According to PET-OMAD-S (machine-learned potential), Mo₄AuGeC₂ in P-6m2 (-2.4% uniaxial strain along [11-20]) has an E(ε) − E(0) of 5.133 meV per atom and a longitudinal stress in uniaxial tension (+) or compression (−) of -4.965 GPa.
At the TPSS level, TiNi₄Al₅ in P4/mmm shows a V/N of 12.6 Å³ per atom.
According to GFN1-xTB (tight binding), Si₇C₅Ge₂ in R3m (at 1 GPa) has a V/N of 14.6 Å³ per atom.
At the optPBE-vdW level, zinc blende BeS in F-43m shows a V/N of 14.7 Å³ per atom.